Task: estimate the PBEsol (partly with r²SCAN force constants) + T-matrix and Boltzmann transport result for a bromine-for-oxygen substitution in monoclinic Ga2O3 (O_3c site (2 oct. Ga nearest neighbors), charge +1 e, w/o free-carrier scattering, directional avg.) (remark: the same calculation in r2SCAN missed its lab check on dopants that give free carriers; the defect's scattering is probably a little low).
Answer: lattice contribution to the thermal conductivity at room temperature with 1 × 10¹⁷ defects per cm³ 17.0 W/mK, lattice thermal conductivity at room temperature for a defect concentration of 1 × 10¹⁸ cm⁻³ 16.9 W/mK, lattice thermal conductivity at room temperature for a defect concentration of 1 × 10¹⁹ cm⁻³ 16.5 W/mK, lattice thermal conductivity at room temperature for a defect concentration of 1 × 10²⁰ cm⁻³ 13.8 W/mK and phonon heat conductivity for 1 × 10²¹ defects per cubic centimeter at room temperature 7.85 W/mK

Task: estimate the rev-vdW-DF2 result for the band of the bend of SH bonded to Mo (one mode per cell) at the reacting site after the step O-MoOCl3* + H2S → O-MoOCl2(SH)* + HCl (earlier: MoOCl4 binds at O-H and loses Cl as HCl) on low-cristobalite SiO2(101) (single-silanol coverage: 4.9 nm⁻²) (1.6 nm² surface cell) (remark: such values missed their lab check in r2SCAN+rVV10; the product may have lower forms; less sure, as it couples to atoms that were held).
Answer: harmonic frequency 738 cm⁻¹

Q: What does r²SCAN on HSE06 geometries give for a tantalum-for-aluminum substitution in alpha-Al2O3 (charge -1, spin 3/2, about C3 symmetry, nucleus: Al with 6 O at 1.81 to 1.98 Å, 3.55 Å from the atom with the most spin, mean of 3 alike)?
A: The ²⁷Al CQ is -4.25 MHz and the integrated spin magnetization in the atom's Voronoi volume is 0.005 electrons.

Task: estimate the PBEsol ΔSCF on r²SCAN+rVV10 geometries result for a surface O atom (bonded to 3 Zr, and to Zr of the adsorbate; 1.0 Å below the adsorbate-free surface's top heavy atom) beside the adsorbed product of the step O-Zr(NMe2)3* → O-Zr(NMe2)(NMeCH2)* + HNMe2 (earlier: Zr(NMe2)4 binds at O-H and loses NMe2 as HNMe2) on hydroxylated m-ZrO2(-111) at a bridging OH coverage of 4.5 nm⁻² (areal coverage of 0.75 per square nanometer) (remark: its lab check passed, but had no case like this; the product may have lower forms).
Answer: BE(O 1s) relative to E_vac of the surface prior to adsorption (single-line experimental calibration) 535.07 eV and XPS chemical shift of O 1s from the substrate component 0.24 eV

Task: estimate the PBE0-D3(BJ)//ωB97X-D3(BJ) result for the reactant complex of the gas-phase protolysis AlH(CH3)F + HF → AlHF2 + CH4 (singlet) (remark: not checked against measurements).
Answer: relative enthalpy at 298 K (vs. separated reactants) -47.4 kJ/mol

Task: estimate the r²SCAN+rVV10 on rev-vdW-DF2 geometries result for an ordered monolayer of the thiol C10H5F17S (R-SH → RS* + ½ H2, R = 1H,1H,2H,2H-perfluorodecyl) on bare θ-TaN(0001), ending in Ta (1-molecule cell, 3.36 molecules/nm²) (remark: not checked against measurements; the uncoated surface has a lower, rebuilt form).
Answer: ΔE_rxn per molecule (vs uncoated surface + gas, negative if favourable) -4.01 eV

Q: What does r²SCAN ΔSCF on r²SCAN+rVV10 geometries give for a C atom (in C11H10Co2O5; bonded to O and Co, and to Cu of the surface; C-O 1.17 Å, C-Co 1.84 Å, C-surface Cu 2.05 Å; one of 2 alike) of the adsorbed product of the step CCTBA → CO* + C11H10Co2O5* (CCTBA dissociates at its Co-C bond) on bare Cu(111) (coverage 1.14 per nm²) (remark: its lab check passed, but had no case like this; the product may have lower forms)?
A: The C 1s core-level binding energy (CLBE, Fermi-level reference, aligned to one measured peak) is 286.05 eV.

Task: estimate the harmonic transition-state theory on RPBE//rev-vdW-DF2 result for the reaction Mo(C6H6)2* → Mo(cyclo[CCHCHCHCHCH])(C6H6)* + H* on Si-terminated tetragonal MoSi2(112) precovered with 19.4 Mo per nm² (supercell area of 1.65 nm²) (remark: the surface itself rearranges; an adsorbed state may be short-lived; the barrier may be far too high, as the path may not begin at the reactant's lowest pose; may be too fast, as any rise to the separated fragments isn't counted).
Answer: log10 of the forward rate coefficient in s⁻¹ at 200 °C -2.2, log10 of the forward rate coefficient in s⁻¹ at 300 °C 0.5 and log10 of the forward rate coefficient in s⁻¹ at 400 °C 2.5

Task: estimate the LC-ωPBE result for a Ga dangling bond back-bonded to three N atoms near the interface of SiO2 on the polar faces of GaN (0.7 Å into the GaN from interface 1, the Ga face, (0001), of GaN against SiO2, total charge 0, reaction: Ga• + HCl → Ga-Cl + H) (remark: one path at one site in one model; the released atom ends up bonded, not free; an end point may not be fully relaxed; more than one step, with one saddle converged; not checked against measurements).
Answer: transition-state energy relative to the isolated neutral dangling bond and gas-phase HCl 1.75 eV

Q: What does HISS give for near-interface V_O for SiO2 on the polar c-plane faces of 4H-SiC (5.2 Å into the amorphous SiO2 from interface 1, the Si face, (0001), of 4H-SiC against SiO2, total charge 0, reaction: Si-Si + a free H atom → Si• + H-Si, or a bridge of H) (remark: one path at one site in one model; more than one step, with one saddle converged; not checked against measurements)?
A: The transition-state energy referenced to the bare neutral site and an isolated H atom is 0.13 eV.

Q: What does HSE06 give for a vacancy on the arsenic sublattice in zinc blende AlAs (F-43m) (total magnetic moment 1 μB for q = +2 and 0 μB for q = +1) (remark: one charge is never the lowest (negative U); such energies were too low in their lab check)?
A: The vertical emission energy for radiative electron capture at charge state +2 is 1.21 eV and the vertical optical ionization energy, hole to the valence band, initial charge state +2 is 0.87 eV.

Task: estimate the PBEsol result for Ta migration along the N-terminated Rh(111)/TiN(111) coincidence interface (domain-matched at 16:13 surface unit cells, 13.9° twist, TiN carrying strains of -0.4% and -0.4%) (remark: the same calculation in r2SCAN missed its lab check; an idealized interface).
Answer: Q ∥ [-101] (incl. any defect formation) 3.12 eV, Q ∥ [1-21] (incl. any defect formation) 3.12 eV, minimum activation energy over directions, referenced to bulk diffusion -0.93 eV and Qgb − Qv + E_seg (minimum over directions, E_seg < 0 for segregation) -2.12 eV

Task: estimate the PBEsol ΔSCF on r²SCAN geometries result for the silicon–lithium complex (Si_As–Li_i) in ZB GaAs (charge 0, atom: Li with 1 Si at 2.46 Å, 3 As at 2.52 Å and 6 Ga at 2.80 to 2.91 Å, part of the defect) (remark: such values missed their lab check, which had only other elements; one k-point can split like atoms by about 0.3 eV; less sure, as charge may have moved towards the hole).
Answer: Li 1s core-level binding energy shift relative to substitutional Li on the Ga site in charge state -2 2.36 eV

Task: estimate the RPBE result for Ru self-diffusion along the coincidence interface of Ru(0001) with Al-terminated α-Al2O3(0001) (domain-matched at 3:1 surface unit cells, 30° twist, Al2O3 carrying strains of -1.6% and -1.6%) (remark: the same calculation in r2SCAN missed its lab check; an idealized interface; the cell's two interfaces act on each other across the thin layer).
Answer: Ru self-interstitial formation energy 3.81 eV

Task: estimate the HSE06 result for the nitrogen–vacancy complex (N_O–V_In) in Ga1 In1 O4 Zn1 (P2/m) (Ga and Zn ordered in rows, charge +1, spin 1/2, on the In site with 6 O at a mean 2.19 Å and the O site with 1 Ga and 3 In at a mean 2.15 Å, about C1 symmetry, nucleus: N with 2 O at 1.37 to 1.38 Å, part of the defect and with the most spin).
Answer: p contribution to the site's PAW-sphere spin magnetisation 0.515 electrons

Task: estimate the r²SCAN+rVV10 result for the reaction WF6 → WF5* + F* (dissociative adsorption) on bare Ti(0001) facet (1.19 nm² supercell) (remark: not checked against measurements; other bonds change too; r2SCAN+rVV10's magnetism here may be an artefact).
Answer: product energy referenced to the separated reactants -8.80 eV

Task: estimate the r²SCAN result for interstitial H near the interface of Si3N4 on the polar faces of Al0.25Ga0.75N (5.7 Å into the amorphous Si3N4 from interface 2, the N face, (000-1), of Al0.25Ga0.75N against Si3N4, bonded to 1 N at charge +1, bonded to 1 Si at charge -1) (remark: one site in one model; the defect moves or rebonds away from this site; its depth differs with its charge; the same calculation in HSE06 missed its lab check).
Answer: +1/-1 CTL relative to the Al0.25Ga0.75N VBM 2.06 eV

Q: What does r²SCAN + Landauer transport give for Zn at the Σ9 (221)[1-10] symmetric tilt grain boundary in fcc Rh (substituting for Rh, 2.31 solute atoms per nm²) (remark: this method missed its lab check on pure metals' clean boundaries; may not be converged)?
A: The solute contribution to the specific grain boundary resistance is 0.080 fΩ m², the RA product is 0.485 fΩ m², the mean electron reflectivity is 52.2 % and the Landauer G/A is 1.077 ×10¹⁵ S/m².

Task: estimate the LAK on r²SCAN geometries result for an O atom (bonded to 1 In and 2 Ga; 2.81 Å from the defect) at interstitial H (charge +1; as a hydroxyl; nearest metals Ga at 2.5 Å, In at 2.9 Å, In at 2.9 Å, Ga at 3.0 Å and Ga at 3.2 Å) in amorphous In-Ga oxide (In:Ga = 1:2) (remark: such values missed their lab check; a learned potential made the glass; the structure isn't a minimum in HSE06).
Answer: NQCC C_Q for ¹⁷O 4.95 MHz

Task: estimate the PBEsol on rescaled r²SCAN geometries result for the V_C–Ar complex in C1 W1 (P-6m2) (argon with 6 W and 8 C in its coordination shell) (remark: not checked against measurements; the small cell strains the interstitial, raising its energy).
Answer: interstitial Ar–vacancy binding energy without zero-point correction (positive = attractive) 7.52 eV and trapping energy of interstitial argon at the vacancy (positive if trapping is favourable, including r2SCAN zero-point energy) 7.52 eV

Q: What does PBEsol at r²SCAN's lattice give for a carbon-for-oxygen substitution in ferroelectric orthorhombic HfO2 (net charge +2, oxygen site of coordination number 4, defect symmetry C1)?
A: The average C–O bond length over 2 bonds to the defect C is 1.484 Å.

Task: estimate the r²SCAN result for a Zn atom (bonded to 4 O; 3.07 Å from the defect) at interstitial H (charge +1; as a hydroxyl; nearest metals Ga at 2.7 Å, Ga at 2.7 Å, In at 2.8 Å, In at 2.8 Å and In at 3.0 Å) in a-InGaZnO (In:Ga:Zn = 4:1:1) (remark: not checked against measurements; a learned potential made the glass; without the cell's charged background, about 0.2 eV higher per unit of positive charge; with the core hole its sign may differ).
Answer: initial-state chemical shift of the Zn 1s binding energy from its mean in the defect-free film -0.16 eV and ΔEB(Zn 1s, initial state) with respect to the same site in the defect-free cell 0.04 eV

Task: estimate the transition-state theory on r²SCAN+rVV10 result for the reaction Si-O + CH3OH → Si-OCH3 + H-O of one molecule with one Si-O bond in amorphous SiOCN network in which 11% of the atoms are hydrogen (simulation cell Si40O40N18C10H14) (breaking one 1.63 Å bond, chosen for its low saddle-point energy, between an attacked Si with 4 O ligands and a leaving O linking 2 Si at an angle of 156°) (remark: not checked against measurements; the glass is a bond-switching model; may be several orders of magnitude too high; no tunnelling or back reaction).
Answer: common logarithm of the rate constant in s⁻¹ at T = 25 °C, given a molecule neighboring the bond -3.4 and log₁₀ k_eff (effective rate per bond in s⁻¹, equilibrium with 1 bar gas, 25 °C) -3.4

Q: What does HISS give for the bismuth–sulfur complex (Bi_Ge–S_Ge) in diamond-cubic Ge (Fd-3m) (total magnetic moment 0 μB for q = +1 and 1 μB for q = 0) (remark: it has rearranged away from the named sites; one charge is never the lowest (negative U); such values missed their lab check)?
A: The energy released on relaxing charge state +1 from the equilibrium geometry of charge state 0 to its own is 0.39 eV, the Huang–Rhys factor in charge state +1, starting from the geometry of charge state 0 is 24, the 1D effective phonon energy ħΩ, charge +1, +1/0 CCD is 16 meV, the 1D effective phonon energy ħΩ, charge 0, +1/0 CCD is 11 meV and the emission FWHM at 0 K for hole capture in charge state 0 is 0.18 eV.